Calculated properties

compound & symmetry & functional & remark & top zone-centre optical mode [cm-1] \\
\hline
P$_{2}$S$_{3}$Sn$_{3}$ & P$\bar{6}$2m & PET-OMat-S (machine-learned potential) & without LO-TO splitting & 264 \\